Ge$_2$SbGaTe$_5$ in P3m1, -1% biaxial strain in the (0001) plane; LDA; density of states within about 0.2 eV of the Fermi level 0.302 states/eV per atom
MnFe in P4/mmm, -4.5% biaxial strain in the (100) plane, other dimensions held; GGA-PBE (remark: doubtful); density of states within about 0.2 eV of the Fermi level 1.399 states/eV per atom; mean Fermi velocity 3.389 10⁵ m/s; energy relative to the unstrained cell 106.1 meV/atom; mean in-plane stress, positive in tension -40.31 GPa
rock-salt zirconium(III) nitride in Fm$\bar{3}$m; LDA; density of states within about 0.2 eV of the Fermi level 0.317 states/eV per atom; mean Fermi velocity 10.59 10⁵ m/s
Pd in Fm-3m; GGA-PBE; density of states within about 0.2 eV of the Fermi level 2.228 states/eV per atom; mean Fermi velocity 2.786 10⁵ m/s; shear modulus (Hill average) 43.12 GPa; Young's modulus (Hill average) 119.2 GPa; elastic constant C11 201.6 GPa; elastic constant C12 153.0 GPa; vs experiment: shear modulus 50 GPa (fcc, 298 K, annealed), Young's modulus 117 GPa (cold worked), C11 224.5 GPa (single crystal), C12 177.1 GPa (single crystal, 293 K, ultrasonic)